{"formula": "strontium zirconium trioxide", "sg": "Pnma, no. 62", "case": "start: HSE06", "xc": "G₀W₀@HSE06", "least direct gap by G0W0 from HSE06 [eV]": 6.36, "excess of the least direct gap over the band gap by G0W0 from HSE06 [eV]": 0.05}
{"formula": "cubic perovskite CaMoO₃", "sg": "Pm3̄m, no. 221", "xc": "DFT (r2SCAN)", "largest atomic moment [μB]": 0.74, "magnetisation [T]": 0.00, "size of the spin polarisation at Fermi level [%]": 0.0, "lead of parallel spins over the best other order [meV per magnetic atom]": -84}
{"formula": "thorium(II) chloride", "sg": "P3̄m1, no. 164", "xc": "DFT (r2SCAN)", "least plasma energy over polarisations [eV]": 0.32, "share of sunlight that a flat surface absorbs [%]": 50, "plasmonic quality −ε1/ε2 at 633 nm": 1.11, "reflectance at 633 nm [%]": 61, "transmittance of daylight through a film 10 nm thick [%]": 84}
{"formula": "BeTiF₆", "sg": "Fm3̄m, no. 225", "xc": "DFT (r2SCAN)", "remark": "without LO-TO splitting", "highest zone-center phonon [cm-1]": 717}
{"formula": "Na2Pb2O3", "sg": "C2/m", "xc": "DFT (r2SCAN)", "electron effective mass [m_e]": 0.62}
{"formula": "La₂ZnSi₃O₁₀", "sg": "P1̄, no. 2", "xc": "DFT (r2SCAN)", "static dielectric constant": 17.7}
{"formula": "Zr₂Tc", "sg": "I4/mmm, no. 139", "xc": "DFT-PBEsol", "resistivity at 300 K of a square wire 8 nm wide [μΩ cm]": 43.7}
{"formula": "Rb4K6Tl5Cl15", "sg": "P4/mmm", "xc": "r²SCAN+rVV10", "density [g/cm³]": 4.31, "energy above competing phases [meV/atom]": 16, "cohesive energy [eV/atom]": 3.26}